DFT results

parallel bilayer of BN in Ab Ab stacking, biaxially strained by -2%, stacking written from the bottom layer up, anion sites capitalized / DFT (LDA) (remark: not checked against measurements) / energy relative to Ab Bc stacking 24.42 meV per unit cell / vertical separation between the closest atomic planes of neighboring layers 3.559 angstrom